DFT results

According to PBEsol, a H$_{\mathrm{P}}$ center in zinc-blende aluminum phosphide (charge q = 0, off-site relaxation of H, quasi-interstitial beside the vacant site) has an on-site IFC of H (softest axis) of 1.3 eV/Å², an intermediate principal value of the onsite force-constant tensor Φ$_{ii}$ of the hydrogen atom of 1.5 eV/Å² and an on-site force constant of H along the stiffest direction of 6.2 eV/Å².

At the HSE06 level, a H$_{\mathrm{N}}$ center in BN (boron nitride) (space group F-43m) (in the q = +2 charge state) (remark: from a small supercell, whose images affect the defect strongly; rough, as a distortion around the defect is nearly unstable) shows an on-site IFC of H (softest axis) of 4.0 eV/Å², an intermediate principal value of the onsite force-constant tensor Φ$_{ii}$ of the hydrogen atom of 4.0 eV/Å² and an on-site force constant of H along the stiffest direction of 5.0 eV/Å².

According to HSE06, a H$_{\mathrm{i}}$ center in ZnInGaO$_{4}$ (indium gallium zinc oxide) (space group R3m) (ordered structure, +1 charge state) (remark: its small supercell probably lowers the symmetry; rough, as an atom is too loosely held to be harmonic) has an on-site IFC of H (softest axis) of 1.8 eV/Å², an intermediate principal value of the onsite force-constant tensor Φ$_{ii}$ of the hydrogen atom of 1.8 eV/Å² and an on-site force constant of H along the stiffest direction of 50.4 eV/Å².